Calculated properties

Formula; Space group; Case; Method; Calculated band-gap energy [eV]
GeO5Sc2; C2/c; +2% uniaxial strain along [010], other dimensions held; DD-r2SCANH; 7.38